First-principles data

## Ga4P3Bi (R3m)
AM05 results
remark: doubtful: it includes the strain energy of another functional's geometry
formation energy: -0.20 eV per atom

## scandium palladium silicide ScPdSi (#189)
LDA results
remark: doubtful: it includes the strain energy of another functional's geometry
formation energy: -1.04 eV per atom

## calcium palladium arsenide Ca3PdAs4 (#71)
PET-OMAD-S (machine-learned potential) results
formation energy: -0.89 eV per atom

## ordered Rb0.5K0.5F (#166)
rSCAN results
remark: doubtful: it includes the strain energy of another functional's geometry
formation energy: -2.87 eV per atom

## intermetallic TiNbCu (#129)
r2SCAN results
formation energy: -0.08 eV per atom

## AgHgPSe4 (#7)
r2SCAN results
formation energy: -0.19 eV per atom

## Sn2Ge2STe3 (#160)
LAK results
remark: doubtful: it includes the strain energy of another functional's geometry
formation energy: -0.09 eV per atom

## Mg3Zn3S2TeSe3 (Cm)
r2SCAN results
formation energy: -1.12 eV per atom

## calcium magnesium germanide CaMgGe (#216)
BLYP+D3 results
formation energy: -0.68 eV per atom

## intermetallic Co5Li (#123)
PBEsol results
formation energy: 0.12 eV per atom

## intermetallic V3Al (#123)
PBEsol results
formation energy: -0.15 eV per atom

## Zn6S5Se (P31m)
PBEsol results
formation energy: -0.80 eV per atom

## potassium cadmium indium telluride KCd2InTe4 (#121)
LDA results
remark: doubtful: it includes the strain energy of another functional's geometry
formation energy: -0.39 eV per atom

## hafnium tantalum niobium carbide HfTa2Nb3C6 (#123)
LDA results
remark: doubtful: it includes the strain energy of another functional's geometry
formation energy: -0.70 eV per atom

## LiC2S2 (C2/m)
MACE-MPA-0 (machine-learned potential) results
formation energy: -0.17 eV per atom

## GaSbO4 (gallium antimonate) (#216)
optB86b-vdW results
formation energy: -1.32 eV per atom

## titanium niobium nitride Ti2NbN3 (#71)
rev-vdW-DF2 results
formation energy: -1.65 eV per atom

## MgCd3SeS3 (R3m)
r2SCAN results
formation energy: -1.01 eV per atom

## intermetallic NiRhAl2 (#160)
r2SCAN+rVV10 results
formation energy: -0.27 eV per atom

## InAl2NAs2 (P3m1)
PBEsol results
formation energy: -0.31 eV per atom

## LaInOSe2 (#129)
r2SCAN results
formation energy: -2.05 eV per atom

## Fr2CdTe2 (Ibam)
r2SCAN results
formation energy: -1.06 eV per atom

## Y3SiC (#221)
HSE06 results
formation energy: -0.59 eV per atom

## Ba2ZnPb (Fm-3m)
PBEsol+D3(BJ) results
formation energy: -0.42 eV per atom